DFT results

crystal & symmetry & case & theory & remark & result \\
\hline
3C-SiC & #216 & Pt atom occupying a Si lattice site, 1 in 16 & r2SCAN & - & lattice constant a 4.384 Å; mean distance from the doped site to its 4 nearest neighbours 2.059 Å; change in volume per atom 1.920 % \\
PdCuF6 & R-3 & Cd substituting for Cu, 1 in 4 & BEEF-vdW & - & density of states within about 0.4 eV of the Fermi level 0.263 states/eV per atom; spin polarisation near the Fermi level -85.93 %; net spin moment of the cell 3 μB; largest spin moment on one atom 0.722 μB \\
Hf₂RhNiCu₂Al₂ & #115 & Pd atom occupying a Rh lattice site, 1 in 4 & r2SCAN & - & density of states within about 0.4 eV of the Fermi level 0.461 states/eV per atom \\
Zn₂HfO₄ & #12 & - & HSE06+BSE & - & refractive index at 589 nm with excitons 2.073 \\
BaPd₄BiP₂ & #123 & Sb atom occupying a Bi lattice site, 1 in 4 & rMS-RPBEl & - & density of states within about 0.4 eV of the Fermi level 0.597 states/eV per atom \\
MgPd₇Te₂ & #139 & - & r2SCAN+rVV10 & - & density of states within about 0.4 eV of the Fermi level 0.429 states/eV per atom \\
La4AsTe3 & I4/mmm & - & PBEsol & - & energy of formation -1.60 eV/atom \\
AuCoS₂ & #166 & - & SevenNet-0 (machine-learned potential) & - & bulk modulus 102 GPa \\
Ir₂Ni & #71 & (110) face, 13.0 Å film & EV93 & - & density of states within about 0.2 eV of the Fermi level 1.216 states/eV per atom \\
Au₅Cu₄Ge & #123 & (101) face, 9.2 Å film & PBEsol & - & surface energy 1.30 J/m2 \\
Al₄HfZr₂C₆ & #166 & neutral Al-on-Hf antisite defect, 52-atom cell, from the pure elements & HSE06 & doubtful: it includes the strain energy of another functional's geometry & defect formation energy 4.43 eV \\
Sc₃RuPt₂ & #123 & (110) face, 9.3 Å film & optPBE-vdW & - & work function 4.06 eV \\
Ta₂Al₃ & #43 & (100) face, 4.6 Å film & r2SCAN & - & work function 4.56 eV \\
PoSbBr & #156 & free-standing 2D crystal, 3 layers & TASK & doubtful & work function 6.61 eV \\
davemaoite (CaSiO₃) & #221 & Ir atom occupying a Ca lattice site, 1 in 7 & HSE06 & doubtful & computed widest gap near the Fermi level 2.845 eV \\
Rh3IrGe4 & Pm & neutral Ge vacancy (site 3 of 4), 32-atom cell & r2SCAN & - & mean outward shift of the defect site's first shell of neighbours -0.003 Å; largest shift of a host atom 0.104 Å \\
Ba₂AuP & #166 & (112̄0) face, 18.5 Å film & r2SCAN+D3(BJ) & - & ionization energy 3.26 eV \\
La₃CdAlS₇ & #173 & neutral Cd interstitial, 24-atom cell & PBE0-1/3 & doubtful & computed widest gap near the Fermi level 2.189 eV \\
CsH & #194 & neutral vacancy on the H sublattice, 36-atom cell & r2SCAN & - & net spin moment of the cell 1 μB; largest spin moment on one atom 0.023 μB \\
Hf₃Ti₂S₅Se₅ & #8 & - & rVV10 & - & density of states within about 0.4 eV of the Fermi level 0.259 states/eV per atom \\
A15 Nb₃Si & - & Li atom occupying a Nb lattice site, 1 in 24 & r2SCAN & - & density of states within about 0.4 eV of the Fermi level 0.870 states/eV per atom \\
MgZnPb6S6Se2 & Imm2 & - & PBEsol & - & volume 24.2 Å³/atom \\
Sc4Sb3Se & Cmmm & Sn substituting for Sb (site 1 of 2), 1 in 12 & HSE06 & - & density of states within about 0.4 eV of the Fermi level 0.225 states/eV per atom \\
Nb₂Mo₂CN₃ & #10 & (110) face, 12.7 Å film & HSEsol & - & work function 3.69 eV \\